## rock-salt MgO, complex formed by an O vacancy defect and Sc at the Mg position (v_O–Sc_Mg), global-minimum configuration found for each charge state
r²SCAN results
remark: not checked against measurements
relaxation volume in charge state +1 with the Fermi level at the valence band maximum: 6.4 Å³
V_rel (q = +1, EF = CBM): 16.2 Å³
(dE_f/dε_∥)_min over orientations, (001) biaxial strain, tension positive, q = +1, EF = E_VBM: -96 meV/%
(dE_f/dε_∥)_max over orientations, (001) biaxial strain, tension positive, q = +1, EF = E_VBM: -84 meV/%
strain derivative of the defect formation energy for uniaxial stress along [110] (tensile strain positive), charge state +1, EF at the VBM, minimum over defect orientations: -46 meV/%
upper limit over orientations of the formation energy vs. tensile strain slope, uniaxial stress along [110], charge +1, Fermi energy at the valence band edge: -40 meV/%